crystal & space group & case & functional & remark & result \\
\hline
monoclinic Sr$_{3}$CaHf$_{4}$O$_{12}$ & Pm & aluminum replacing hafnium, 2c position, (x, y, z) = (0.99, 0.25, 0.47), growth chemical potentials minimizing the defect's E$_{form}$ & r²SCAN with HSE06 band edges & - & defect formation energy at the valence band maximum (q = 0) 1.94 eV; defect formation energy at the valence band maximum (q = -1) 3.08 eV \\
wurtzite ZnO & - & tantalum replacing zinc, at the allowed chemical potentials that minimize its formation energy & r²SCAN with HSE06 band edges & further charges may be stable & defect formation energy at the valence band maximum (q = +3) -4.87 eV \\
rhombohedral Sb$_{2}$TeSe$_{2}$ & R3m & fluorine replacing selenium, 3a site at x = 0, y = 0, z = 0.83, growth conditions giving the lowest defect formation energy & r²SCAN+rVV10 with HSE06 band edges & - & defect formation energy at the valence band maximum (q = -1) 1.72 eV \\
AgSnO(PO4) & C2/c, #15 & Cl(O), position 4e, fractional coordinates 0, 0.08, 0.25, with the crystal's decomposition phases as atomic reservoirs & r²SCAN with HSE06 band edges & further charges may be stable & defect formation energy at the valence band maximum (q = +1) 1.30 eV \\